Calculations on a neutral As antisite on the Sb site in Al$_4$Sb$_3$As (P$\bar{4}$3m) (32-atom simulation cell) with DFT-PBE yield a mean radial shift ⟨Δr⟩ of the defect's first neighbours (negative if inward) of -0.147 Å and a largest displacement of a host atom of 0.148 Å.
Calculations on a neutral missing Sn atom in AuMnSn (F$\bar{4}$3m) (24-atom simulation cell) with DFT-PBE yield a mean radial shift ⟨Δr⟩ of the defect's first neighbours (negative if inward) of -0.024 Å and a largest displacement of a host atom of 0.024 Å.
Calculations on a neutral missing Ru atom in Heusler TiRu$_2$Al (Fm$\bar{3}$m) (32-atom simulation cell) with DFT-r2SCAN yield a mean radial shift ⟨Δr⟩ of the defect's first neighbours (negative if inward) of -0.006 Å and a largest displacement of a host atom of 0.020 Å.
Calculations on a neutral Tl antisite on the Rb site in RbTlTe (Pnma) (24-atom simulation cell) with DFT-PBEsol yield a mean radial shift ⟨Δr⟩ of the defect's first neighbours (negative if inward) of -0.061 Å and a largest displacement of a host atom of 0.139 Å.
With DFT-r2SCAN, we obtain for a neutral missing Se atom (site 2 of 2) in Cd$_4$HgSe$_2$Te$_3$ (Imm2) (30-atom simulation cell) a mean radial shift ⟨Δr⟩ of the defect's first neighbours (negative if inward) of -0.029 Å and a largest displacement of a host atom of 0.845 Å.
Calculations on a neutral missing As atom in Al$_3$PAsSb (P3m1) (24-atom simulation cell) with DFT-r2SCAN yield a mean radial shift ⟨Δr⟩ of the defect's first neighbours (negative if inward) of -0.149 Å and a largest displacement of a host atom of 0.345 Å.
With DFT-PBE, we obtain for a neutral missing N atom in AlN (biaxially strained by -1.5% in the (0001) plane, cell of 36 atoms) a mean radial shift ⟨Δr⟩ of the defect's first neighbours (negative if inward) of -0.021 Å and a largest displacement of a host atom of 0.082 Å.
Calculations on a neutral missing Al atom (site 2 of 3) in Al$_3$GaO$_6$ (Cm) (30-atom simulation cell) with DFT-r2SCAN yield a mean radial shift ⟨Δr⟩ of the defect's first neighbours (negative if inward) of 0.086 Å and a largest displacement of a host atom of 0.150 Å.
With DFT-PBEsol, we obtain for a neutral Ga antisite on the As site (next to 4 In) in InGaAs$_2$ (P3m1) (32-atom simulation cell) a mean radial shift ⟨Δr⟩ of the defect's first neighbours (negative if inward) of -0.015 Å and a largest displacement of a host atom of 0.094 Å.
With DFT-PBE, we obtain for a neutral Fe vacancy in rhombohedral BiFeO3 (R3c) (30-atom cell) a mean radial shift ⟨Δr⟩ of the defect's first neighbours (negative if inward) of 0.239 Å and a largest displacement of a host atom of 0.288 Å.
With DFT-r2SCAN, we obtain for a neutral Ti vacancy in ZrTiSi4 (Amm2) (30-atom cell) a mean radial shift ⟨Δr⟩ of the defect's first neighbours (negative if inward) of -0.089 Å and a largest displacement of a host atom of 0.144 Å.
With DFT-r2SCAN, we obtain for a neutral missing Ge atom in GeSi$_2$O$_6$ (C2) (36-atom simulation cell) a mean radial shift ⟨Δr⟩ of the defect's first neighbours (negative if inward) of 0.025 Å and a largest displacement of a host atom of 0.178 Å.